First-principles data

Crystal  Space group  Functional  Bulk modulus K at the HSE06 level [GPa]  HSE06 shear modulus G [GPa]  HSE06 Young's modulus [GPa]
Ba3Sb2O8  R-3m  HSE06  69  26  70
AlSiCN  P3m1, #156  HSE06  220  156  378